Computed values

[r²SCAN+rVV10] PbSe (space group P63/mmc): in-plane (ab) electron effective mass = 0.21 m_0, me* along c = 0.090 m_0; vs expt.: PbSe (Fm-3m): electron mass = 0.07 m_e (300 K), electron mass = 0.3 m_e (average weighted mass)